Calculated properties

| Compound | Case | Functional | Remark | Result |
|---|---|---|---|---|
| In-Ga-O in the amorphous phase (In:Ga at. ratio 1:2) | O atom (bonded to 1 In and 3 Ga; 2.41 Å from the defect) at interstitial H (charge -1; as H on metal; nearest metals Ga at 1.7 Å, In at 1.9 Å, Ga at 3.1 Å, Ga at 3.2 Å and In at 3.2 Å) | HSE06 on r2SCAN geometries | such values missed their lab check; a learned potential made the glass; usually not the lowest form at this charge; includes a lasting rearrangement of the glass; the sign means little, as η is near 1 | NQCC C_Q for ¹⁷O 3.31 MHz |
| amorphous Ga-Zn oxide (Ga:Zn = 1:1) | O atom (bonded to 2 Ga and 1 Zn; 3.58 Å from the defect) at an O vacancy with one H 2.4 Å away (charge -1; as H on metal; the missing O was bonded to 1 Ga and 2 Zn; the metals nearest to the vacant site are Ga at 1.4 Å, Zn at 1.6 Å, Zn at 1.7 Å, Ga at 3.3 Å and Ga at 3.4 Å) | r2SCAN | such values missed their lab check; a learned potential made the glass; metals trap two of the electrons | NQCC C_Q for ¹⁷O 4.28 MHz; EFG asymmetry parameter η 0.37 |
| amorphous In-Ga-Zn oxide (In:Ga:Zn = 1:2:1) | O atom (bonded to 2 Ga and 1 Zn at 1.84 to 2.03 Å), defect-free, quenched sample 5 | LAK on r2SCAN geometries | such values missed their lab check; a learned potential made the glass | NQCC C_Q for ¹⁷O 4.76 MHz |
| amorphous oxide with a metal composition of In:Ga:Zn = 3:2:1 | O atom (bonded to 2 In and 1 Ga; to 2 In, 1 Ga and 1 Zn without the defect; 2.59 Å from the defect) at an O vacancy holding one H (charge -1; as H on metal; the missing O was bonded to 1 In, 1 Ga and 1 Zn; nearest metals In at 1.7 Å, Ga at 1.8 Å, Ga at 2.7 Å, Ga at 3.1 Å and In at 3.7 Å) | r2SCAN | such values missed their lab check; a learned potential made the glass; metals trap two of the electrons, and in HSE06 such forms are almost never as stable as charge +1; includes a lasting rearrangement of the glass | NQCC C_Q for ¹⁷O 4.77 MHz; EFG asymmetry parameter η 0.65 |
| amorphous In-Ga-Zn oxide (In:Ga:Zn = 5:1:6) | O atom (bonded to 3 In and 1 Zn; 3.25 Å from the defect) at an O vacancy holding two H (charge +2; as one H on metal and a hydroxyl; the missing O was bonded to 1 In and 2 Zn; nearest metals Zn at 1.9 Å, Zn at 2.0 Å, In at 2.2 Å, Zn at 2.7 Å and Zn at 3.1 Å) | LAK on r2SCAN geometries | such values missed their lab check; a learned potential made the glass | NQCC C_Q for ¹⁷O 2.86 MHz |
| amorphous In-Ga-Zn oxide (In:Ga:Zn = 2:1:3) | O atom (bonded to 1 In and 2 Zn; 4.00 Å from the defect) at an O vacancy with one H 3.6 Å away (charge -1; as H on metal; the missing O was bonded to 1 In, 2 Ga and 1 Zn; the metals nearest to the vacant site are Ga at 1.3 Å, In at 1.7 Å, Zn at 2.7 Å, Ga at 3.1 Å and Zn at 3.3 Å) | r2SCAN | such values missed their lab check; a learned potential made the glass; metals trap two of the electrons, and in HSE06 such forms are almost never as stable as charge +1 | NQCC C_Q for ¹⁷O 5.12 MHz; EFG asymmetry parameter η 0.34 |
| amorphous oxide with a metal composition of In:Ga:Zn = 2:1:1 | O atom (bonded to 2 In, 1 Ga and 1 Zn; 3.38 Å from the defect) at interstitial H (charge -1; as H on metal; nearest metals Ga at 1.6 Å, In at 2.6 Å, Ga at 2.7 Å, Zn at 2.7 Å and Ga at 2.8 Å) | LAK on r2SCAN geometries | such values missed their lab check; a learned potential made the glass; usually not the lowest form at this charge; the sign means little, as η is near 1 | NQCC C_Q for ¹⁷O -2.80 MHz |
| In-Zn-O in the amorphous phase (In:Zn at. ratio 2:1) | O atom (bonded to 1 In and 3 Zn; 3.86 Å from the defect) at interstitial H (charge -1; as a hydroxyl; nearest metals In at 2.4 Å, In at 2.5 Å, Zn at 2.6 Å, In at 2.7 Å and In at 2.8 Å) | HSE06 on r2SCAN geometries | such values missed their lab check; a learned potential made the glass; it may ionize in a larger cell; metals trap two of the electrons, and in HSE06 such forms are almost never as stable as charge +1; includes a lasting rearrangement of the glass | NQCC C_Q for ¹⁷O 2.52 MHz |
| reduced-density amorphous InGaZnO4 (ρ = 5.24 g cm⁻³) | O atom (bonded to 1 In and 2 Ga; to 2 In and 2 Ga without the defect; 1.68 Å from the defect) at an O vacancy (charge +2; the missing O was bonded to 1 In and 2 Ga; nearest metals Ga at 2.0 Å, In at 2.6 Å, Zn at 2.8 Å, Ga at 2.8 Å and Ga at 3.2 Å) | LAK on r2SCAN geometries | such values missed their lab check; a learned potential made the glass; includes a lasting rearrangement of the glass | NQCC C_Q for ¹⁷O 4.99 MHz |
| amorphous In-Ga oxide (In:Ga = 1:5) | O atom (bonded to 1 In and 2 Ga; 3.74 Å from the defect) at an O vacancy holding two H (charge 0; as two H on metals; the missing O was bonded to 1 In and 2 Ga; nearest metals Ga at 1.6 Å, Ga at 2.1 Å, In at 2.4 Å, Ga at 3.2 Å and Ga at 3.6 Å) | HSE06 on r2SCAN geometries | such values missed their lab check; a learned potential made the glass | NQCC C_Q for ¹⁷O 5.93 MHz |
| Ga-Zn-O in the amorphous phase (Ga:Zn at. ratio 5:1) | O atom (bonded to 3 Ga at 1.87 to 2.11 Å), melt-quench model no. 5, without defects | LAK on r2SCAN geometries | such values missed their lab check; a learned potential made the glass | NQCC C_Q for ¹⁷O 3.14 MHz |
| amorphous In-Ga-Zn oxide (In:Ga:Zn = 1:4:1) | O atom (bonded to 1 In and 2 Ga at 1.85 to 2.04 Å), defect-free, quenched sample 3 | LAK on r2SCAN geometries | such values missed their lab check; a learned potential made the glass | NQCC C_Q for ¹⁷O 5.24 MHz |
| amorphous oxide with a metal composition of In:Ga:Zn = 3:1:2 | O atom (bonded to 3 In and 1 Zn; 2.80 Å from the defect) at an O vacancy with one H 2.1 Å away (charge -1; as H on metal; the missing O was bonded to 3 In; the metals nearest to the vacant site are In at 1.8 Å, In at 2.1 Å, In at 2.5 Å, In at 3.7 Å and In at 3.7 Å) | r2SCAN | such values missed their lab check; a learned potential made the glass; the structure isn't a minimum in HSE06; it may ionize in a larger cell; metals trap two of the electrons, and in HSE06 such forms are almost never as stable as charge +1 | NQCC C_Q for ¹⁷O -1.96 MHz; EFG asymmetry parameter η 0.66 |
| amorphous oxide with a metal composition of In:Ga:Zn = 10:1:1 | O atom (bonded to 3 In and 1 Ga at 1.86 to 2.28 Å), melt-quench model no. 7, without defects | r2SCAN with semicore states | such values missed their lab check; a learned potential made the glass | NQCC C_Q for ¹⁷O -2.31 MHz |
| amorphous Ga2O3 | O atom (bonded to 3 Ga; 2.85 Å from the defect) at an O vacancy (charge +2; the missing O was bonded to 3 Ga; nearest metals Ga at 2.0 Å, Ga at 2.2 Å, Ga at 2.6 Å, Ga at 3.1 Å and Ga at 3.4 Å) | r2SCAN | such values missed their lab check; a learned potential made the glass | NQCC C_Q for ¹⁷O 4.85 MHz; EFG asymmetry parameter η 0.67 |
| Ga-Zn-O in the amorphous phase (Ga:Zn at. ratio 1:2) | O atom (bonded to 4 Zn; 2.99 Å from the defect) at an O vacancy holding two H (charge 0; as two H on metals; the missing O was bonded to 1 Ga and 3 Zn; nearest metals Ga at 1.8 Å, Zn at 2.1 Å, Zn at 2.2 Å, Zn at 3.1 Å and Zn at 3.2 Å) | r2SCAN | such values missed their lab check; a learned potential made the glass; includes a lasting rearrangement of the glass | NQCC C_Q for ¹⁷O 1.31 MHz; EFG asymmetry parameter η 0.51 |
| In-Zn-O in the amorphous phase (In:Zn at. ratio 5:1) | O atom (bonded to 1 In and 3 Zn; 2.56 Å from the defect) at an O vacancy with one H 2.8 Å away (charge -1; as H on metal; the missing O was bonded to 2 In and 1 Zn; the metals nearest to the vacant site are In at 1.8 Å, Zn at 1.9 Å, In at 2.5 Å, Zn at 2.7 Å and In at 3.6 Å) | LAK on r2SCAN geometries | such values missed their lab check; a learned potential made the glass; it may ionize in a larger cell; metals trap two of the electrons, and in HSE06 such forms are almost never as stable as charge +1 | NQCC C_Q for ¹⁷O 0.80 MHz |
| amorphous oxide with a metal composition of In:Ga:Zn = 1:1:4 | O atom (bonded to 1 Ga and 2 Zn; 3.23 Å from the defect) at an O vacancy holding one H (charge -1; as H on metal; the missing O was bonded to 1 Ga and 2 Zn; nearest metals Zn at 1.4 Å, Ga at 1.8 Å, Zn at 2.0 Å, Zn at 3.4 Å and In at 3.6 Å) | r2SCAN | such values missed their lab check; a learned potential made the glass; it may ionize in a larger cell; metals trap two of the electrons, and in HSE06 such forms are almost never as stable as charge +1 | NQCC C_Q for ¹⁷O 5.51 MHz; EFG asymmetry parameter η 0.58 |
| amorphous In-Ga-Zn oxide (In:Ga:Zn = 4:1:1) | O atom (bonded to 3 In; 3.85 Å from the defect) at interstitial H (charge +1; as a hydroxyl; nearest metals Zn at 2.4 Å, Zn at 2.5 Å, In at 2.6 Å, Ga at 2.6 Å and Ga at 2.8 Å) | LAK on r2SCAN geometries | such values missed their lab check; a learned potential made the glass | NQCC C_Q for ¹⁷O 4.55 MHz |
| amorphous oxide with a metal composition of In:Ga:Zn = 2:3:1 | O atom (bonded to 1 In, 1 Ga and 1 Zn; 3.55 Å from the defect) at interstitial H (charge -1; as H on metal; nearest metals Zn at 1.7 Å, Zn at 2.0 Å, In at 2.4 Å, In at 2.8 Å and Ga at 3.6 Å) | r2SCAN | such values missed their lab check; a learned potential made the glass; usually not the lowest form at this charge; includes a lasting rearrangement of the glass | NQCC C_Q for ¹⁷O 4.56 MHz; EFG asymmetry parameter η 0.84 |
| amorphous In-Ga-Zn oxide (In:Ga:Zn = 4:2:3) | O atom (bonded to 2 In and 1 Ga; 2.91 Å from the defect) at an O vacancy with one H 2.2 Å away (charge -1; as H on metal; the missing O was bonded to 2 In and 2 Ga; the metals nearest to the vacant site are In at 1.5 Å, Zn at 1.7 Å, In at 2.3 Å, Ga at 2.8 Å and Ga at 3.7 Å) | HSE06 on r2SCAN geometries | such values missed their lab check; a learned potential made the glass; metals trap two of the electrons, and in HSE06 such forms are almost never as stable as charge +1 | NQCC C_Q for ¹⁷O 4.97 MHz |
| amorphous oxide with a metal composition of In:Ga:Zn = 1:3:2 | O atom (bonded to 1 Ga and 2 Zn; 2.83 Å from the defect) at an O vacancy holding one H (charge +1; as H on metal; the missing O was bonded to 3 Ga; nearest metals Ga at 1.8 Å, Ga at 1.8 Å, Ga at 3.3 Å, Ga at 3.4 Å and Ga at 3.4 Å) | LAK on r2SCAN geometries | such values missed their lab check; a learned potential made the glass | NQCC C_Q for ¹⁷O 3.05 MHz |
| amorphous In-Zn oxide (In:Zn = 1:1) | O atom (bonded to 4 In; to 3 In without the defect; 3.82 Å from the defect) at interstitial H (charge -1; as a hydroxyl; nearest metals Zn at 2.6 Å, Zn at 2.6 Å, In at 2.7 Å, In at 2.7 Å and Zn at 3.0 Å) | HSE06 on r2SCAN geometries | such values missed their lab check; a learned potential made the glass; it may ionize in a larger cell; metals trap two of the electrons, and in HSE06 such forms are almost never as stable as charge +1; includes a lasting rearrangement of the glass | NQCC C_Q for ¹⁷O 4.36 MHz |
| amorphous oxide with a metal composition of In:Ga:Zn = 3:1:1 | O atom (bonded to 3 In and 1 Ga; 3.64 Å from the defect) at an O vacancy holding two H (charge 0; as two H on metals; the missing O was bonded to 4 In; nearest metals In at 2.1 Å, In at 2.2 Å, In at 2.4 Å, In at 2.6 Å and In at 3.8 Å) | HSE06 on r2SCAN geometries | such values missed their lab check; a learned potential made the glass; the structure isn't a minimum in HSE06 | NQCC C_Q for ¹⁷O 2.23 MHz |
| am-In2O3 | O atom (bonded to 4 In at 2.18 to 2.28 Å), melt-quench model no. 7, without defects | LAK on r2SCAN geometries | such values missed their lab check; a learned potential made the glass | NQCC C_Q for ¹⁷O 2.03 MHz |
| In-Ga-O in the amorphous phase (In:Ga at. ratio 3:1) | O atom (bonded to 3 In and 1 Ga; 3.40 Å from the defect) at an O vacancy (charge 0; the missing O was bonded to 2 In and 1 Ga; nearest metals In at 1.9 Å, In at 2.1 Å, Ga at 2.1 Å, In at 3.4 Å and In at 3.5 Å) | LAK on r2SCAN geometries | such values missed their lab check; a learned potential made the glass; it may ionize in a larger cell | NQCC C_Q for ¹⁷O 2.41 MHz |
| In-Ga-O in the amorphous phase (In:Ga at. ratio 2:1) | O atom (bonded to 2 In and 1 Ga; 3.40 Å from the defect) at an O vacancy holding two H (charge +2; as one H on metal and a hydroxyl; the missing O was bonded to 4 In; nearest metals In at 2.1 Å, In at 2.2 Å, In at 2.5 Å, In at 2.6 Å and Ga at 3.6 Å) | HSE06 on r2SCAN geometries | such values missed their lab check; a learned potential made the glass | NQCC C_Q for ¹⁷O 5.57 MHz |
| amorphous oxide with a metal composition of In:Ga:Zn = 2:1:2 | O atom (bonded to 2 In and 1 Ga; 3.02 Å from the defect) at an O vacancy holding one H (charge -1; as H on metal; the missing O was bonded to 1 In, 1 Ga and 1 Zn; nearest metals Ga at 1.8 Å, Zn at 1.9 Å, Zn at 2.5 Å, In at 2.7 Å and Ga at 3.6 Å) | HSE06 on r2SCAN geometries | such values missed their lab check; a learned potential made the glass; it may ionize in a larger cell; metals trap two of the electrons, and in HSE06 such forms are almost never as stable as charge +1 | NQCC C_Q for ¹⁷O 5.60 MHz |
| Ga-Zn-O in the amorphous phase (Ga:Zn at. ratio 2:1) | O atom (bonded to 3 Ga; 3.64 Å from the defect) at interstitial H (charge +1; as a hydroxyl; nearest metals Zn at 2.3 Å, Ga at 2.4 Å, Zn at 2.5 Å, Ga at 2.7 Å and Ga at 3.2 Å) | LAK on r2SCAN geometries | such values missed their lab check; a learned potential made the glass; includes a lasting rearrangement of the glass | NQCC C_Q for ¹⁷O 4.88 MHz |
| Ga-Zn-O in the amorphous phase (Ga:Zn at. ratio 1:5) | O atom (bonded to 4 Zn; 2.92 Å from the defect) (the lower in coupling of 2 such) at an O vacancy holding one H (charge +1; as H on metal; the missing O was bonded to 5 Zn; nearest metals Zn at 1.9 Å, Zn at 2.3 Å, Zn at 2.3 Å, Zn at 2.4 Å and Zn at 2.7 Å) | HSE06 on r2SCAN geometries | such values missed their lab check; a learned potential made the glass | NQCC C_Q for ¹⁷O -4.32 MHz |